[r2SCAN, quasi-harmonic to first order] LBO (lithium triborate) (space group Pna2₁, orthorhombic): r²SCAN orientation-averaged coefficient of linear thermal expansion at 300 K = 7.6 10⁻⁶/K, r²SCAN mean coefficient of linear thermal expansion (CLTE) between 300 and 1000 K = 10.0 10⁻⁶/K, mode-averaged Grüneisen parameter at 300 K calculated with the r²SCAN functional = 0.78, r2SCAN thermal pressure coefficient at 300 K = 1.87 MPa/K [expt.: linear thermal expansion coefficient = -71 10⁻⁶/K (minimum principal value, strongly anisotropic)]
[r2SCAN, quasi-harmonic to first order] cubic TiMoRe₂ (space group Fm3̄m, cubic): r²SCAN orientation-averaged coefficient of linear thermal expansion at 300 K = 5.0 10⁻⁶/K, r²SCAN mean coefficient of linear thermal expansion (CLTE) between 300 and 1000 K = 5.3 10⁻⁶/K, mode-averaged Grüneisen parameter at 300 K calculated with the r²SCAN functional = 1.69
[r2SCAN, quasi-harmonic to first order] 2H-copper indium oxide (space group P6₃/mmc, hexagonal): r²SCAN orientation-averaged coefficient of linear thermal expansion at 300 K = 4.2 10⁻⁶/K, r²SCAN mean coefficient of linear thermal expansion (CLTE) between 300 and 1000 K = 5.5 10⁻⁶/K, mode-averaged Grüneisen parameter at 300 K calculated with the r²SCAN functional = 0.68, r2SCAN a-axis CTE at 300 K = 5.1 10⁻⁶/K, linear thermal expansion coefficient along the b axis at 300 K (r2SCAN) = 5.1 10⁻⁶/K, coefficient of linear thermal expansion parallel to c at 300 K from DFT with the r2SCAN functional = 2.4 10⁻⁶/K
[r2SCAN, quasi-harmonic to first order] hexagonal Hf₃Zr₃IrAl₂ (space group P6̄2m, hexagonal): r²SCAN orientation-averaged coefficient of linear thermal expansion at 300 K = 8.0 10⁻⁶/K, r²SCAN mean coefficient of linear thermal expansion (CLTE) between 300 and 1000 K = 8.5 10⁻⁶/K, mode-averaged Grüneisen parameter at 300 K calculated with the r²SCAN functional = 1.44, r2SCAN thermal pressure coefficient at 300 K = 2.83 MPa/K
[r2SCAN, quasi-harmonic to first order] hexagonal CaAgSb (space group P6₃mc, hexagonal): r²SCAN orientation-averaged coefficient of linear thermal expansion at 300 K = 22.8 10⁻⁶/K, mode-averaged Grüneisen parameter at 300 K calculated with the r²SCAN functional = 2.19, r2SCAN thermal pressure coefficient at 300 K = 3.50 MPa/K
[r2SCAN+rVV10, quasi-harmonic to first order] orthorhombic KNaTe (space group Pnma, orthorhombic): r²SCAN orientation-averaged coefficient of linear thermal expansion at 300 K = 27.0 10⁻⁶/K, mode-averaged Grüneisen parameter at 300 K calculated with the r²SCAN functional = 1.30, r2SCAN thermal pressure coefficient at 300 K = 1.58 MPa/K
[r2SCAN, quasi-harmonic to first order] cubic Na₁₂BeTe₃F₈ (space group I4̄3m, cubic): r²SCAN orientation-averaged coefficient of linear thermal expansion at 300 K = 30.9 10⁻⁶/K, mode-averaged Grüneisen parameter at 300 K calculated with the r²SCAN functional = 1.52, r2SCAN thermal pressure coefficient at 300 K = 3.23 MPa/K
[r2SCAN, quasi-harmonic to first order] KBa2LuSi2O8 (space group C2/c): r²SCAN orientation-averaged coefficient of linear thermal expansion at 300 K = 12.5 10⁻⁶/K, r²SCAN mean coefficient of linear thermal expansion (CLTE) between 300 and 1000 K = 13.6 10⁻⁶/K, mode-averaged Grüneisen parameter at 300 K calculated with the r²SCAN functional = 1.57, r2SCAN thermal pressure coefficient at 300 K = 3.21 MPa/K
[r2SCAN, quasi-harmonic to first order] BaTb2MgO5 (space group Immm): r²SCAN orientation-averaged coefficient of linear thermal expansion at 300 K = 12.2 10⁻⁶/K, r²SCAN mean coefficient of linear thermal expansion (CLTE) between 300 and 1000 K = 13.4 10⁻⁶/K, mode-averaged Grüneisen parameter at 300 K calculated with the r²SCAN functional = 2.01, r2SCAN thermal pressure coefficient at 300 K = 4.93 MPa/K
[r2SCAN, quasi-harmonic to first order] trigonal MgTi₂CN₂ (space group P3̄m1, trigonal): r²SCAN orientation-averaged coefficient of linear thermal expansion at 300 K = 9.0 10⁻⁶/K, r²SCAN mean coefficient of linear thermal expansion (CLTE) between 300 and 1000 K = 10.8 10⁻⁶/K, mode-averaged Grüneisen parameter at 300 K calculated with the r²SCAN functional = 2.00, r2SCAN thermal pressure coefficient at 300 K = 5.99 MPa/K
[r2SCAN, quasi-harmonic to first order] orthorhombic ZnV₂O₆ (zinc metavanadate) (space group Pbcn, orthorhombic): r²SCAN orientation-averaged coefficient of linear thermal expansion at 300 K = 9.7 10⁻⁶/K, r²SCAN mean coefficient of linear thermal expansion (CLTE) between 300 and 1000 K = 10.9 10⁻⁶/K, mode-averaged Grüneisen parameter at 300 K calculated with the r²SCAN functional = 1.47, r2SCAN thermal pressure coefficient at 300 K = 4.41 MPa/K
[r2SCAN, quasi-harmonic to first order] monoclinic SrVO₂(PO₄) (space group P2₁/c, monoclinic): r²SCAN orientation-averaged coefficient of linear thermal expansion at 300 K = 8.4 10⁻⁶/K, r²SCAN mean coefficient of linear thermal expansion (CLTE) between 300 and 1000 K = 9.6 10⁻⁶/K, mode-averaged Grüneisen parameter at 300 K calculated with the r²SCAN functional = 0.88, r2SCAN thermal pressure coefficient at 300 K = 1.95 MPa/K
[r2SCAN, quasi-harmonic to first order] filled skutterudite LaRu₄P₁₂: r²SCAN orientation-averaged coefficient of linear thermal expansion at 300 K = 6.7 10⁻⁶/K, r²SCAN mean coefficient of linear thermal expansion (CLTE) between 300 and 1000 K = 7.6 10⁻⁶/K, mode-averaged Grüneisen parameter at 300 K calculated with the r²SCAN functional = 1.50, r2SCAN thermal pressure coefficient at 300 K = 3.39 MPa/K
[r2SCAN+rVV10, quasi-harmonic to first order] rhombohedral Cs₄BeP₂ (space group R3̄m, rhombohedral): r²SCAN orientation-averaged coefficient of linear thermal expansion at 300 K = 26.1 10⁻⁶/K, mode-averaged Grüneisen parameter at 300 K calculated with the r²SCAN functional = 1.32
[r2SCAN, quasi-harmonic to first order] Ca3ErGa2 (space group Pmc21): r²SCAN orientation-averaged coefficient of linear thermal expansion at 300 K = 16.5 10⁻⁶/K, r²SCAN mean coefficient of linear thermal expansion (CLTE) between 300 and 1000 K = 17.3 10⁻⁶/K, mode-averaged Grüneisen parameter at 300 K calculated with the r²SCAN functional = 1.11, r2SCAN thermal pressure coefficient at 300 K = 1.63 MPa/K
[r2SCAN, quasi-harmonic to first order] orthorhombic Mg₃Ni₂AuH₃ (space group Pmmm, orthorhombic): r²SCAN orientation-averaged coefficient of linear thermal expansion at 300 K = 19.8 10⁻⁶/K, mode-averaged Grüneisen parameter at 300 K calculated with the r²SCAN functional = 1.88
[r2SCAN, quasi-harmonic to first order] AcTeBr (space group P4/nmm): r²SCAN orientation-averaged coefficient of linear thermal expansion at 300 K = 15.3 10⁻⁶/K, r²SCAN mean coefficient of linear thermal expansion (CLTE) between 300 and 1000 K = 15.5 10⁻⁶/K, mode-averaged Grüneisen parameter at 300 K calculated with the r²SCAN functional = 1.92, r2SCAN thermal pressure coefficient at 300 K = 2.31 MPa/K
[r2SCAN, quasi-harmonic to first order] cubic NaBaIrH₆ (space group F4̄3m, cubic): r²SCAN orientation-averaged coefficient of linear thermal expansion at 300 K = 26.6 10⁻⁶/K, mode-averaged Grüneisen parameter at 300 K calculated with the r²SCAN functional = 1.68, r2SCAN thermal pressure coefficient at 300 K = 2.67 MPa/K
[r2SCAN, quasi-harmonic to first order] LaPd3S4 (space group Pm-3n): r²SCAN orientation-averaged coefficient of linear thermal expansion at 300 K = 8.6 10⁻⁶/K, r²SCAN mean coefficient of linear thermal expansion (CLTE) between 300 and 1000 K = 9.3 10⁻⁶/K, mode-averaged Grüneisen parameter at 300 K calculated with the r²SCAN functional = 1.39, r2SCAN thermal pressure coefficient at 300 K = 2.74 MPa/K
[r2SCAN+rVV10, quasi-harmonic to first order] KCaBi (space group P4/nmm): r²SCAN orientation-averaged coefficient of linear thermal expansion at 300 K = 23.3 10⁻⁶/K, mode-averaged Grüneisen parameter at 300 K calculated with the r²SCAN functional = 1.30, r2SCAN thermal pressure coefficient at 300 K = 1.31 MPa/K